DFT results

compound & space group & case & functional & minimum In–O interatomic distance in charge state +3 [angstrom] & In displacement from the ideal lattice site, charge state +3 [angstrom] & minimum In–O interatomic distance in charge state +2 [angstrom] & In displacement from the ideal lattice site, charge state +2 [angstrom] & minimum In–O interatomic distance in charge state +1 [angstrom] & In displacement from the ideal lattice site, charge state +1 [angstrom] \\
\hline
HfZrO4 & P-1 & In on Hf's site, an ordered alloy & DD-RSH-CAM & 2.11 & 0.32 & 2.06 & 0.31 & 2.08 & 0.23 \\